RPBE run on regular La–O bond near the interface between amorphous SiO₂ and amorphous La₂O₃ on top of it, 0.1 Å into the amorphous SiO2 from interface 1, total charge 0, reaction: La-O + H2O → La-OH + H-O (remark: one path at one site in one model; the bonds that change differ from those named; an end point may not be fully relaxed; not checked against measurements) finished: forward activation energy = 2.55 eV, Ea,rev = 0.12 eV, EFS − EIS = 2.43 eV
RPBE run on Si dangling bond with two Si and one O back bonds near the Si(001)/HfO₂ interface, 0.4 Å into the Si from interface 1, the upper (001) face of Si against HfO2, total charge 0, reaction: Si• + HCl → Si-Cl + H (remark: one path at one site in one model; the released atom ends up bonded, not free; the start was held apart, and is no minimum; a doubtful saddle; no saddle lies above both ends; the climb out of an intermediate well exceeds this barrier; more than one step, with one saddle converged; not checked against measurements) finished: forward activation energy = 0.00 eV
HSE06 run on Si-centred dangling bond with mixed Si₂Ge back-bonding in HfO₂/SiO₂/Si₀.₅Ge₀.₅(001) strained to Si, 0.5 Å into the Si0.5Ge0.5 from interface 1, the upper (001) face of Si0.5Ge0.5 against SiO2, total charge +1, reaction: Si-H → bare Si + H in a nearby bond (remark: one path at one site in one model; a carrier stays in the bands, so the reacting atoms have another charge; this method missed its lab check) finished: forward activation energy = 2.54 eV
HISS run on a C dangling bond (backed by three Si, a C adatom on the hollow site) near the interface of SiO2 on the polar faces of 4H-SiC (model 3), 0.5 Å into the amorphous SiO2 from interface 1, the Si face, (0001), of 4H-SiC against SiO2, total charge 0, reaction: C-H → H in one of that atom's back bonds (remark: one path at one site in one model; the same calculation in HSE06 missed its lab check) finished: forward activation energy = 4.24 eV, Ea,rev = 0.33 eV, EFS − EIS = 3.91 eV
r2SCAN run on intact Si–Si bond near the interface between SiO₂ and relaxed Si₀.₂₅Ge₀.₇₅(001), 0.7 Å into the Si0.25Ge0.75 from interface 2, total charge 0, reaction: Si-Si + NH3 → Si-NH2 + H-Si (remark: one path at one site in one model; an end point may not be fully relaxed; the path dips below its start; not checked against measurements) finished: forward activation energy = 1.85 eV, EFS − EIS = -0.26 eV
HSE06 run on Si dangling bond back-bonded to three Si atoms near the HfSiO₄/Si(001) interface, 0.5 Å into the Si from interface 2, the lower (001) face of Si against HfSiO4, total charge 0, reaction: Si• + HCl → Si-Cl + H (remark: one path at one site in one model; a route with other bond changes is lower; the released atom ends up bonded, not free; not checked against measurements) finished: forward activation energy = 0.63 eV, Ea,rev = 1.95 eV
r2SCAN+rVV10 run on C dangling-bond defect with three C back-bonds near the SiO₂/diamond(111) interface, 0.7 Å into the diamond from interface 2, total charge 0, reaction: C• + H2 → C-H + H (remark: one path at one site in one model; not checked against measurements) finished: forward activation energy = 0.44 eV, Ea,rev = 0.43 eV, EFS − EIS = 0.01 eV
HISS run on Ga dangling bond back-bonded to three N atoms near the interface of SiO₂ on the polar faces of Al₀.₂₅Ga₀.₇₅N, 0.6 Å into the Al0.25Ga0.75N from interface 1, the metal face, (0001), of Al0.25Ga0.75N against SiO2, total charge 0, reaction: among the atoms of Ga-H + HF, a step that breaks Ga-H and F-H and forms Al-F and H-H (remark: one path at one site in one model; a more direct path may be much lower; an end point may not be fully relaxed; the path dips below its start; not checked against measurements) finished: forward activation energy = 0.07 eV